Simulation summary

Within PET-OMat-S (machine-learned potential), rhombohedral KNa2Au3SbP (No. 160) (remark: without LO-TO splitting) is found to have a highest phonon wavenumber at q = 0 (without LO–TO splitting) of 318 cm^-1.
CrPtS2 (R-3m) was studied in DFT-HSE06 (remark: doubtful: it relaxed to a cell whose proportions differ from the given one's by over 8%), where its ΔE_f equals -0.6 eV/atom.